Computed values

According to HSE, rubidium gold thorium sulfide (RbAuThS$_{3}$) in Cmcm, no. 63 has a computed band gap of 3.1 eV.

At the r²SCAN level, the Mg-Cu-Au-In compound Mg$_{2}$CuAu$_{4}$In in R$\bar{3}$m, no. 166 shows a dip position in the reflection spectrum of 690 nm and a dip reflectivity R$_{dip}$ of 72 %.